Simulation summary

According to r2SCAN+rVV10, cubic dibismuth tetroxide has a near-Fermi-level density of states (DOS, window half-width ≈ 0.4 eV) of 0.549 states/eV per atom.
At the GFN1-xTB (tight binding) level, hcp Pd (P63/mmc) (+1% biaxial strain in the (10-10) plane) shows a lowest zone-centre optic mode frequency (negative when imaginary) of 54.25 1/cm.
At the PBE+D3 level, Li₄PbSe₂I₂ (P4/mmm) shows an incompressibility of 26 GPa.
According to DFT-PBEsol, CoAg (P3m1) ((0001) in-plane biaxial strain of -1%) has a mean atomic volume of 13.5 A^3/atom.